Calculated properties

an extra Mg atom in amorphous Si3N4, charge 0, mean over cells' lowest sites; DFT (r2SCAN) (remark: this method missed its lab check; a learned potential made the glass; the guest binds to a flaw of the glass in some cells); nearest-neighbor distance of Mg 2.02 angstrom